## otherwise H-covered Si(001) with a (2×1) reconstruction, reaction SiH2Cl* + H* → SiH2* + HCl(g) (elimination from an adsorbed fragment; the group's Cl leaves with the other site's H, and its Si atom bonds to that site) at the two atoms of one dimer (Si-SiH2Cl and Si-H), 2.36 nm² supercell
RPBE//r²SCAN+rVV10 results
remark: not checked against measurements
energy change of reaction, final state = separated products: 1.83 eV
energy of reaction to the adsorbed products (desorption not included): 1.90 eV
desorption energy E_des (gaseous product): -0.07 eV

## oxygen-vacancy–nitrogen complex near the interface of an amorphous Al2O3 film on amorphous InGaZnO4, within non-crystalline InGaZnO4, 0.7 Å from interface no. 2
r²SCAN results
remark: one site in one model; the glass itself may hold the carrier; the same calculation in HSE06 missed its lab check
(+1/0) charge transition level above the VBM of amorphous InGaZnO4: 1.03 eV

## a regular Hf-O bond near the interface of HfO2/nitrided SiO2 on Si(001), 1.1 Å into the amorphous SiO2 from interface 2, the first interface of SiO2 with HfO2, total charge 0, reaction: Hf-O + H2O → Hf-OH + H-O
r²SCAN results
remark: one path at one site in one model; the end is hardly a minimum; not checked against measurements
final-state energy on the reaction path, measured from the unreacted neutral site and isolated H2O: 1.72 eV

## low-density non-crystalline InGaZnO4 (mass density 4.75 g/cm³), O atom (bonded to 1 In and 2 Ga; 3.09 Å from the defect) at an O vacancy holding one H (charge -1; as H on metal; the missing O was bonded to 1 Ga and 3 Zn; nearest metals Ga at 1.7 Å, Zn at 1.8 Å, Zn at 2.1 Å, Ga at 3.7 Å and In at 3.7 Å)
r²SCAN results
remark: such values missed their lab check; a learned potential made the glass; it may ionize in a larger cell; metals trap two of the electrons, and in HSE06 such forms are almost never as stable as charge +1
nuclear quadrupole coupling constant C_Q of ¹⁷O: 4.54 MHz
quadrupole asymmetry parameter η: 0.38

## a-SiO2 surface, OH coverage 4.1 nm⁻², reaction O-H* + O-AlMeCl* → (O)2AlCl* + CH4 (later ligand exchange; following O-H* + AlMe2Cl → O-AlMeCl* + CH4; the grafted Al is bonded to one O and one OH of the surface), 1.45 nm² supercell
ωB97M-V//r²SCAN+rVV10 with a CCSD(T) cluster correction results
remark: not checked against measurements; one patch of a glass that a learned potential made
energy change of reaction, final state = separated products: 0.01 eV
energy of reaction to the adsorbed products (desorption not included): -0.24 eV
desorption energy E_des (gaseous product): 0.25 eV

## amorphous mixed oxide of indium, gallium and zinc in the atomic proportions 3:1:2, Zn atom (bonded to 5 O at 1.93 to 2.44 Å), defect-free, melt-quenched sample 3
HSE06 on r²SCAN geometries results
remark: such values missed their lab check; a learned potential made the glass
⁶⁷Zn C_Q: -22.1 MHz

## the reaction cyclo[C(CH2CH3)CH2CH2CH2CH]* → cyclo[C(CH2CH3)CH2CH2CHCH]* + H* on Al-terminated RuAl(100)
harmonic transition-state theory on RPBE//rev-vdW-DF2 results
remark: the reactant is unbound in this method, so this means little
log10 of the rate constant of the forward reaction in s⁻¹ at 200 °C: 4.3
log10 of the rate constant of the forward reaction in s⁻¹ at 300 °C: 5.8
log10 of the rate constant of the forward reaction in s⁻¹ at 400 °C: 7.0

## dissociative ionization of gas-phase VF4 by electron impact to give VF3⁺ + F + 2e⁻
CCSD(T)//ωB97X-D3(BJ) results
remark: not checked against measurements; some of this molecule's thresholds have a large triples correction; a structure keeps a stray imaginary mode
0 K thermochemical threshold energy: 14.79 eV

## clean α-Al2O3(0001), O atom (in C2H7OSi; bonded to H and Si, and to Al of the surface) of reacted SiMe3(OH) (split into C2H7OSi (on Al and O) and CH3 (on Al)), adsorption density 0.73 nm⁻²
r²SCAN+rVV10 results
remark: other products may be lower
O–H bond length: 0.97 Å
O–Si bond length: 1.77 Å
d(O–Al_surf): 1.87 Å
z − z(top heavy atom of the adsorbate-free surface): 2.0 Å

## reaction of SiHCl3 with N2H4 to form SiHCl2NHNH2 and HCl in the gas phase
PBE0-D3(BJ)//ωB97X-D3(BJ) results
ΔH_rxn at 298 K: 20.1 kJ mol⁻¹

## extra magnesium atom in phosphosilicate glass with a 1:8 P-to-Si ratio, averaged over cells with only the lowest-energy site of each counted
HSE06 on r²SCAN geometries results
remark: not checked against measurements; the glass is a bond-switching model
(2+/0) charge transition level above the VBM: 3.47 eV

## substitutional Ge_(1−x)As_x (Fd-3m, x = 3.12%, [As] = 1.4×10²¹ cm⁻³), periodic neutral impurities, r2SCAN lattice of the undoped host, spin-orbit coupling neglected, conduction band minimum taken at the L point
HSE06 on r²SCAN geometries results
remark: this method missed its lab check; the Fermi level is uncertain; the sampled k-points may miss some valleys
Fermi level with the valence band maximum set to zero: 1.191 eV
optical band gap widening: 0.535 eV

## Ge-Ge bond breaking by HF in aqueous germanium etching (cluster model GeH(GeH3)F-GeH3), microsolvated by 3 extra waters, 1 mol/L etchant, associative route
PBE0-D3(BJ)/SMD//B3LYP-D4 results
remark: this method missed its lab check; the change with temperature is unreliable; ωB97M-V's barriers for Ge and SiGe are far above those from measured etch rates
lg(k/s⁻¹) per bond from Eyring theory at 80 °C and c(etchant) = 1 mol/L: -10.1

## the reaction HCl* + O* → OH* + Cl* on W(110)
r²SCAN+rVV10//rev-vdW-DF2 results
remark: the same calculation in rev-vdW-DF2 missed its lab check; no saddle, as the path falls straight to the products; the top lies below the separated reactants or products
maximum energy along the proposed reaction path, relative to the separately adsorbed reactants: -0.16 eV

## polar orthorhombic (Pca21) Hf0.5Zr0.5O2 with La on 6.25% of the cation sites and compensating vacancies on 1.56% of the O sites, (001) film at -2% biaxial strain, one quasi-random Hf15Zr15La2O63 cell, uniform polarization reversal with the polar and spacer layers swapping roles
r²SCAN+rVV10 results
remark: this method missed its lab check; real films switch at far lower fields
intrinsic coercive field from the maximum slope of the switching path, forward: 11.4 MV/cm
intrinsic coercive field from the maximum slope of the switching path, backward: 4.1 MV/cm

## Ru solute atom in the Σ9 (221)/[1-10] symmetric tilt GB of face-centred cubic Cu, most favorable segregation site, 1 solute per 0.77 nm²
r²SCAN results
solute-to-nearest-Cu distance for the Ru solute: 2.55 Å
atoms-in-molecules (AIM) charge of the Ru solute atom: -0.23 e
local magnetic moment of the Ru solute from Hirshfeld analysis: 0.00 Bohr magnetons
atomic volume of the Ru solute (Voronoi): 11.9 Å3

## GaN:Sc (16.7 cat%), layered hexagonal structure with the layers fixed flat, on a wurtzite-phase (0001) template at -1% epitaxial strain, single quasirandom Ga40Sc8N48 supercell
r²SCAN+rVV10 results
remark: not checked against measurements
unit-cell parameter a: 3.203 Å
c-axis length: 5.069 Å

## P21/c monoclinic phase of Hf0.5Zr0.5O2 with Y dopants on 12.5% of cation sites and W co-dopants on 6.25%, zero pressure, one Hf13Zr13Y4W2O64 SQS
DFT-LDA results
εr^S (static, mean): 19.4
smallest principal component of the clamped static dielectric tensor: 15.6
middle principal static relative permittivity at fixed strain: 20.3
largest principal static εr at constant strain: 22.3

## amorphous In-Ga oxide (In:Ga = 1:1), O atom (bonded to 2 In and 1 Ga; 2.81 Å from the defect) at an O vacancy holding two H (charge 0; as two H on metals; the missing O was bonded to 1 In and 2 Ga; nearest metals Ga at 1.8 Å, In at 2.1 Å, Ga at 2.9 Å, Ga at 3.0 Å and Ga at 3.3 Å)
HSE06 on r²SCAN geometries results
remark: such values missed their lab check; a learned potential made the glass; includes a lasting rearrangement of the glass
nuclear quadrupole coupling constant C_Q of ¹⁷O: 5.81 MHz

## LaCl3(10-10) facet, reaction LaH2* + Cl* + H2(g) → LaH3* + HCl(g) at a top La atom (originally bonded to 8 Cl), 1.96 nm² supercell
r²SCAN+rVV10 results
remark: not checked against measurements
energy change on ligand uptake: 2.26 eV

## bare bixbyite In2O3(111), ligand transfer O* + SiF4 → O-SiF3* + F*, which hands F to a top In atom (originally bonded to 5 O), 1.78 nm² cell
ωB97M-V//r²SCAN+rVV10 results
remark: not checked against measurements; the ligand ends on another atom
ΔE from the separated reactants to the product: -1.64 eV

## β-Si3N4(0001) slab covered with 6.0 F/nm² and 6.0 NH/nm², etch step (*N)2SiF2 + HF(g) → (*N)SiF3 + *NH (HF breaking the Si-N back bond; once the site has reacted with 1 HF; the site also has a dative bond to *NH2), cell area 1.50 nm²
RPBE//r²SCAN+rVV10 results
remark: r2SCAN+rVV10 missed its lab check on barriers; other bonds change too
backward activation energy Ea,b: 2.81 eV

## NiSi2 (Fm-3m), free-standing 1.66 nm diameter [100] nanowire, 90 atoms per repeat, as Ni30Si60
r²SCAN results
average bond length change upon relaxation from the ideal cut: -0.7 %
maximum internuclear distance across the wire: 16.0 Å

## parallel bilayer of MgCl2 on H-MoTe2 in AbA CaB stacking, stacking order: bottom → top, anions: uppercase, in-plane lattices: strained to match
HSE06-D3(BJ) on r²SCAN+rVV10 geometries results
remark: not checked against measurements
electrostatic potential jump from the vacuum below to the vacuum above: 141.9 mV

## vacant O site in amorphous In–Ga–Zn oxide (In:Ga:Zn = 1:3:2), sample #7 (168 atoms), Fermi level at the CBM, relative to ½O2
HSE results
remark: a learned potential made the glass; not checked against measurements
E_f + Em (lowest formation energy, long-range migration barrier), q = +2: 4.68 eV

## Mg replacing Al at the 180° (21-30) DW in wurtzite-phase AlN, IDB*-type domain wall, kink period 2½ cells, stepping by propagation of existing kinks, biaxially strained -2% normal to the polar direction, charge -1, one defect for every 81 Å² of wall
r²SCAN+rVV10 results
remark: not checked against measurements; uncorrected for its images' field, which can attract the wall
abs(ΔE) between the two domains: 0.000 eV

## Ti(CH3)(NH2)Cl3* fragmentation step giving Ti(CH3)Cl3* + NH2* on a TiN(100) slab with an N/Ti mixed termination
optB88-vdW//rev-vdW-DF2 results
remark: this method puts whole depositions too far uphill
ΔEr (each adsorbed species calculated separately): 0.20 eV

## one Ni adatom on freestanding perfect h-BN monolayer with the in-plane lattice expanded by 2% biaxially
HSE06+rVV10 on r²SCAN+rVV10 geometries results
remark: not checked against measurements
barrier to cross the sheet from its landing position: 5.22 eV

## amorphous In-Ga oxide (In:Ga = 1:5), Ga atom (bonded to 4 O; 3.47 Å from the defect) at an O vacancy (charge 0; the missing O was bonded to 3 Ga; nearest metals Ga at 1.5 Å, Ga at 1.6 Å, Ga at 2.2 Å, Ga at 3.5 Å and Ga at 3.9 Å)
r²SCAN results
remark: such values missed their lab check; a learned potential made the glass; the sign means little, as η is near 1
⁷¹Ga quadrupole coupling C_Q (eQV_zz/h): -19.3 MHz
quadrupole asymmetry parameter η: 0.98

## gas-phase dipolar dissociation e⁻ + Ru(CO)2(N2) → Ru(CO)(N2)⁻ + CO⁺ + e⁻
CCSD(T)//ωB97X-D3(BJ) results
remark: not checked against measurements
0 K thermochemical threshold energy: 14.41 eV

## AlI3* dissociation to AlI2* and I* on the Al/Ni-terminated NiAl(110) surface at a preadsorbed Al coverage of 12.8 nm⁻², supercell area of 0.94 nm²
optB88-vdW//rev-vdW-DF2 results
remark: the same calculation in rev-vdW-DF2 missed its lab check on clean surfaces' barriers; the clean surface's value is doubtful
ETS(covered) − ETS(clean), both relative to the gas phase: 0.43 eV

## SbFCl⁻ + Cl dissociation channel of electron attachment to an isolated SbFCl2 molecule
ωB97M-V//ωB97X-D3(BJ) results
remark: not checked against measurements; a ground state's spin is unsure
0 K thermochemical threshold energy: 1.81 eV